When the gas-phase ion-pair dissociation e⁻ + TiO(OH) → Ti(OH)⁺ + O⁻ + e⁻ is calculated with CCSD(T)//ωB97X-D3(BJ) (remark: not checked against measurements; some of this molecule's thresholds have a large triples correction), the 0 K thermochemical threshold energy is 12.23 eV.
We ran ωB97M-V//ωB97X-D3(BJ) on electron ionization of gaseous OsCl with loss of a neutral chlorine atom to leave Os⁺ + 2e⁻ (remark: not checked against measurements; includes a large, rough spin-orbit shift) and found that its 0 K thermochemical threshold energy is 12.07 eV.
When the gas-phase ion-pair formation e⁻ + ZrCl3(NEt2) → ZrCl3⁻ + NEt2⁺ (rearranged) + e⁻ is calculated with ωB97M-V//ωB97X-D3(BJ) (remark: not checked against measurements; a ground state's spin is unsure), the 0 K thermochemical threshold energy is 7.51 eV.
When the gas-phase ion-pair formation e⁻ + AlMe(nBu) → Al(nBu)⁺ + CH3⁻ + e⁻ is calculated with ωB97M-V//ωB97X-D3(BJ) (remark: not checked against measurements), the 0 K thermochemical threshold energy is 8.93 eV.